Calculated properties

Within hybrid DFT (HSE06), In₇PAs₆ [No. 160] (-1% strain applied along the [112̄0] axis) is found to have an atomic volume of 27.9 Å^3/atom. Within MACE-MPA-0 (machine-learned potential), antiperovskite Ni₃InN is found to have an atomic volume of 11.7 Å^3/atom. Within optB86b-vdW, ZrMoS₄ [No. 8] is found to have an average DOS within approximately ±0.2 eV of the Fermi level of 0.593 states/eV per atom. Within M06-SX, SiGe [Fmmm] is found to have a calculated direct gap Eg,dir of 0.535 eV. Within HSEsol, LiCuGa₂Se₂S₂ [No. 5] is found to have an electron band mass of 0.20 mₑ. VMo3 [Immm] was studied in PET-MAD-S 1.6 (machine-learned potential) (remark: without LO-TO splitting), where its highest Γ-point phonon frequency equals 250 cm⁻¹. Within DFT (PBEsol), zirconium monogermanide [No. 194] is found to have a resistivity–mean free path product in the basal plane of 50.96 10⁻¹⁶ Ω m² and a ρλ product along [001] of 33.49 10⁻¹⁶ Ω m². Sr₂Mg₃O₅ [No. 71] was studied in HISS (remark: doubtful), where its harmonic average of the effective mass of holes over crystal directions equals 0.905 mₑ. Within optB88-vdW, LiBaAs [No. 187] is found to have a K0 of 36 GPa. Within BEEF-vdW, Nb₂IrPt₅ [No. 139] ([100] axis strained by -3%, remaining dimensions unchanged) is found to have a calculated energy band gap of 0.00 eV. CaAg3Al2 [Cmmm] was studied in optB88-vdW, where its average DOS within approximately ±0.2 eV of the Fermi level equals 0.351 states/eV per atom. Within DFT (r2SCAN), LaMn₂Ga₂ [No. 139] (remark: not the ground state) is found to have a magnetization M of 1.49 μ_B/atom.